Calculated properties

L10 NiPt [P4/mmm] by hybrid DFT (HSE06) → calculated band gap 0.00 eV [experiment: Pt0.5Ni0.5 (alloy, disordered fcc, Fm-3m): band gap 0 eV (a metal, no gap)]
VMo [P4/nmm], superlattice with 4/4 periodicity by hybrid DFT (HSE06) → calculated band gap 0.00 eV